{"compound": "YTiN2", "space_group": "P4/mmm", "method": "PET-OMAD-S (machine-learned potential)", "remark": "doubtful: the cell and its end members may not have kept one structure", "energy relative to the composition-weighted average of YN and TiN in their Fm-3m forms [meV per atom]": 256.3}